Simulation summary

| Formula | System | Theory | Remark | Result |
|---|---|---|---|---|
| amorphous SiO2 surface with an OH density of 4.1 nm⁻² | reaction O-[C3H9Si]* + HfI4 → O-HfI3* + [C3H9Si]I at a full inhibitor layer of (dimethylamino)trimethylsilane (bound by SiMe3(NMe2) + H* → SiC3H9* + C2H7N; 2.8 per nm²), less one molecule per cell,, 1.45 nm² surface unit cell, gas-phase pressure of 10 Pa | transition-state theory on r²SCAN+rVV10 | not checked against measurements; an unconfirmed saddle; one patch of a glass that a learned potential made; the slab has a lower form; with estimated vibrations | log10(ν / s⁻¹) of the reaction out of the adsorbed state at 250 °C 13.1; common logarithm of the forward reaction rate coefficient (per second, from the adsorbed state) at 250 °C -9.1 |
| Cu2O(100) surface bearing 5.6 bridging OH groups per nm², representing the native oxide of copper | reaction [C6H6N]* + Ru(EtCp)2 → EtCp* + [C6H6N]Ru(EtCp) (Ru(EtCp)2 = bis(ethylcyclopentadienyl)ruthenium) at a full inhibitor layer of aniline (bound by aniline + OH* → C6H6N* + H2O; 4.2 per nm²), 1.43 nm² surface unit cell, gas-phase pressure of 10 Pa | transition-state theory on r²SCAN+rVV10 | not checked against measurements; a surface atom is drawn up, over an unknown barrier; from a constrained structure, not a true saddle; with estimated vibrations | log10(ν / s⁻¹) of the reaction out of the adsorbed state at 250 °C 14.0; common logarithm of the forward reaction rate coefficient (per second, from the adsorbed state) at 250 °C -37.8 |
| amorphous Al2O3 with 7.2 OH per nm², carrying the product of Mo(cht)(CO)3 → Mo(cht)(CO)2* + CO | reaction Mo(cht)(CO)2* + H2 → MoH(CO)2(cht·H)*, 1.11 nm² surface unit cell, gas-phase pressure of 10 Pa | transition-state theory on r²SCAN+rVV10 | not checked against measurements; a higher saddle may lie on the way; one patch of a glass that a learned potential made; the slab has a lower form; with estimated vibrations | log10(ν / s⁻¹) of the reaction out of the adsorbed state at 250 °C 12.1; common logarithm of the forward reaction rate coefficient (per second, from the adsorbed state) at 250 °C 0.5 |
| bare W(110) | reaction Hf(NMe2)4 → Hf(NMe2)3* + NMe2* (Hf(NMe2)4 = tetrakis(dimethylamido)hafnium) at a full inhibitor layer of N,N-dimethylaniline (bound by PhNMe2 → C8H10N* + ½ H2; 2.0 per nm²), 1.48 nm² cell, gas at 10 Pa | transition-state theory on r²SCAN+rVV10 | not checked against measurements; from a constrained structure, not a true saddle; with estimated vibrations | log10(ν / s⁻¹) of the reaction out of the adsorbed state at 250 °C 8.2; common logarithm of the forward reaction rate coefficient (per second, from the adsorbed state) at 250 °C -18.2 |
| amorphous Si3N4 with 4.3 NH2 and 4.3 NH per nm² | reaction [C2H3O2]* + TiCl4 → Cl* + [C2H3O2]TiCl3 at a full inhibitor layer of acetic acid (bound by AcOH + NH2* → C2H3O2* + NH3; 4.3 per nm²), 1.16 nm² cell, gas at 10 Pa | transition-state theory on r²SCAN+rVV10 | not checked against measurements; its edge-sharing tetrahedra may be unusually reactive; one patch of a glass that a learned potential made; the slab has a lower form; with estimated vibrations | log10(ν / s⁻¹) of the reaction out of the adsorbed state at 250 °C 13.1; common logarithm of the forward reaction rate coefficient (per second, from the adsorbed state) at 250 °C -4.0 |
| Co(0001) (clean surface) | reaction CoCp2 → Co(C5H5)* + C5H5* (CoCp2 = bis(cyclopentadienyl)cobalt) at a full inhibitor layer of (dimethylamino)trimethylsilane (bound by SiMe3(NMe2) → SiC5H14N* + ½ H2; 2.0 per nm²), less one molecule per cell,, 1.47 nm² surface unit cell, gas-phase pressure of 10 Pa | transition-state theory on r²SCAN+rVV10 | not checked against measurements; from a constrained structure, not a true saddle; the inhibitors move aside, over an unknown barrier; with estimated vibrations | log10(ν / s⁻¹) of the reaction out of the adsorbed state at 250 °C 11.2; common logarithm of the forward reaction rate coefficient (per second, from the adsorbed state) at 250 °C 0.2 |
| Ru(0001) (clean surface) | reaction [C4H7O]* + Hf(NEtMe)4 → NEtMe* + [C4H7O]Hf(NEtMe)3* (Hf(NEtMe)4 = tetrakis(ethylmethylamido)hafnium) at a full inhibitor layer of butanal (bound by butanal → C4H7O* + ½ H2; 3.8 per nm²), 1.57 nm² surface unit cell, gas-phase pressure of 10 Pa | transition-state theory on r²SCAN+rVV10 | not checked against measurements; from a constrained structure, not a true saddle; with estimated vibrations | log10(ν / s⁻¹) of the reaction out of the adsorbed state at 250 °C 9.7; common logarithm of the forward reaction rate coefficient (per second, from the adsorbed state) at 250 °C -7.7 |
| TiN(111) with θ(O) = 1 at the next N sites and θ(H) = 1/3 on top of the O | reaction O-[C5H13O2Si]* + Ru(EtCp)2 → O-Ru(EtCp)* + [C5H13O2Si]EtCp (Ru(EtCp)2 = bis(ethylcyclopentadienyl)ruthenium) at a full inhibitor layer of trimethoxy(propyl)silane (bound by Si(nPr)(OMe)3 + H* → SiC5H13O2* + CH4O; 1.8 per nm²), less one molecule per cell,, 1.62 nm² surface unit cell, gas-phase pressure of 10 Pa | transition-state theory on r²SCAN+rVV10 | not checked against measurements; from a constrained structure, not a true saddle; other bonds change too; with estimated vibrations | log10(ν / s⁻¹) of the reaction out of the adsorbed state at 250 °C 13.5 |
| amorphous HfO2 with 6.7 OH per nm² | reaction O-H* + Hf(NMe2)4 → O-Hf(NMe2)3* + HNMe2 (Hf(NMe2)4 = tetrakis(dimethylamido)hafnium) at a full inhibitor layer of ethanethiol (bound by EtSH + OH* → C2H5S* + H2O; 3.3 per nm²), less one molecule per cell,, 1.19 nm² cell, gas at 10 Pa | transition-state theory on r²SCAN+rVV10 | not checked against measurements; an unconfirmed saddle; one patch of a glass that a learned potential made; with estimated vibrations | log10(ν / s⁻¹) of the reaction out of the adsorbed state at 250 °C 9.9; common logarithm of the forward reaction rate coefficient (per second, from the adsorbed state) at 250 °C 10.5; log kb (base 10, backward reaction, s⁻¹) at 250 °C 11.1; log10 of the reactive uptake coefficient at 250 °C 0.0 |
| bare RuO2(110) | reaction aniline → NHPh* + H* (by N-H scission), 1.18 nm² cell, gas at 10 Pa | transition-state theory on r²SCAN+rVV10 | this method missed its lab check on sticking probabilities; r2SCAN+rVV10's magnetism here may be an artefact | log10(ν / s⁻¹) of the reaction out of the adsorbed state at 250 °C 12.8; common logarithm of the forward reaction rate coefficient (per second, from the adsorbed state) at 250 °C 10.4 |
| Cu(111) (clean surface) | reaction HfCp(NMe2)3 → Hf(C5H5)(NMe2)2* + NMe2* (HfCp(NMe2)3 = (cyclopentadienyl)tris(dimethylamido)hafnium) at a full inhibitor layer of ethanol (bound by EtOH → C2H5O* + ½ H2; 4.7 per nm²), 1.48 nm² surface unit cell, gas-phase pressure of 10 Pa | transition-state theory on r²SCAN+rVV10 | not checked against measurements; a surface atom is drawn up, over an unknown barrier; an unconfirmed saddle; includes a rearrangement of the surface; the inhibitors move aside, over an unknown barrier; with estimated vibrations | log10(ν / s⁻¹) of the reaction out of the adsorbed state at 250 °C 9.8; common logarithm of the forward reaction rate coefficient (per second, from the adsorbed state) at 250 °C -3.2 |
| Pt(111) (clean surface) | reaction Hf(NMe2)4 → Hf(NMe2)3* + NMe2* (Hf(NMe2)4 = tetrakis(dimethylamido)hafnium) at a full inhibitor layer of trimethoxy(propyl)silane (bound by Si(nPr)(OMe)3 → SiC6H15O3* + ½ H2; 1.8 per nm²), 1.67 nm² surface unit cell, gas-phase pressure of 10 Pa | transition-state theory on r²SCAN+rVV10 | not checked against measurements; an unconfirmed saddle; with estimated vibrations | log10(ν / s⁻¹) of the reaction out of the adsorbed state at 250 °C 11.7; common logarithm of the forward reaction rate coefficient (per second, from the adsorbed state) at 250 °C 1.1 |
| OH-terminated a-MoO3 (4.1 OH/nm²) as a model for molybdenum native oxide | reaction Hf(NMe2)4 → Hf(NMe2)3* + NMe2* (Hf(NMe2)4 = tetrakis(dimethylamido)hafnium) at a full inhibitor layer of acetic acid (bound by AcOH + OH* → C2H3O2* + H2O; 4.1 per nm²), 1.46 nm² surface unit cell, gas-phase pressure of 10 Pa | transition-state theory on r²SCAN+rVV10 | not checked against measurements; a lower path may exist; from a constrained structure, not a true saddle; includes a rearrangement of the surface; one patch of a glass that a learned potential made; other bonds change too; the reference layer relaxed to a lower form; with estimated vibrations | log10(ν / s⁻¹) of the reaction out of the adsorbed state at 250 °C 10.8; common logarithm of the forward reaction rate coefficient (per second, from the adsorbed state) at 250 °C 5.2 |
| clean C54-TiSi2(001) | reaction [C5H4N]* + HfCl4 → Cl* + [C5H4N]HfCl3* at a full inhibitor layer of pyridine (bound by pyridine → C5H4N* + H*; 3.8 per nm²), less one molecule per cell,, 1.57 nm² surface unit cell, gas-phase pressure of 10 Pa | transition-state theory on r²SCAN+rVV10 | not checked against measurements; from a constrained structure, not a true saddle; the slab has a lower form; the top may be a constrained point on the way into the layer; with estimated vibrations | log10(ν / s⁻¹) of the reaction out of the adsorbed state at 250 °C 13.1; common logarithm of the forward reaction rate coefficient (per second, from the adsorbed state) at 250 °C 3.2 |
| Si0.5Ge0.5(100)-2×1 surface with one hydrogen atom bonded to each end of every dimer | reaction Si-H* + SiH4 → Si-SiH3* + H2, 1.22 nm² surface unit cell, gas-phase pressure of 10 Pa | transition-state theory on r²SCAN+rVV10 | this method missed its lab check on sticking probabilities; one random arrangement of the alloy; other bonds change too; with estimated vibrations | log10(ν / s⁻¹) of the reaction out of the adsorbed state at 250 °C 12.1; common logarithm of the forward reaction rate coefficient (per second, from the adsorbed state) at 250 °C -9.9 |
| amorphous Si2N2O with 1.7 NH2, 3.4 OH and 3.4 NH per nm² | reaction O-[C3H9Si]* + MoO2Cl2 → O-MoOCl2(O[C3H9Si])* at a full inhibitor layer of (dimethylamino)trimethylsilane (bound by SiMe3(NMe2) + H* → SiC3H9* + C2H7N; 2.5 per nm²), 1.18 nm² cell, gas at 10 Pa | transition-state theory on r²SCAN+rVV10 | not checked against measurements; its edge-sharing tetrahedra may be unusually reactive; one patch of a glass that a learned potential made; the slab has a lower form; with estimated vibrations | log10(ν / s⁻¹) of the reaction out of the adsorbed state at 400 °C 11.1; common logarithm of the forward reaction rate coefficient (per second, from the adsorbed state) at 400 °C -1.5 |